Simulation summary

## LaNiIrSn2 [P4/nmm]
r2SCAN results
bulk resistivity times mean free path along the axis where the product is largest: 30.5 ×10⁻¹⁶ Ω m²

## Cr4InGeC2 [P-6m2]
r2SCAN results
nearest-neighbour Cr–C distance: 2.02 Å
nearest-neighbour Cr–Ge distance: 2.66 Å
nearest-neighbour Cr–In distance: 2.91 Å

## Ca₂CuGeSi₂ [Fmmm]
r2SCAN results
volume-specific absorption cross-section σ_abs/V of a small sphere in H₂O (400–700 nm): 10 μm²/μm³
volume-specific absorption cross-section σ_abs/V of a small sphere in H₂O (700–1350 nm): 5.6 μm²/μm³

## Sb₂Se [C2/m]
r²SCAN+rVV10 results
optical reflectivity R at 450 nm: 76 %
optical reflectivity R at 550 nm: 71 %
optical reflectivity R at 633 nm: 69 %
optical reflectivity R at 650 nm: 68 %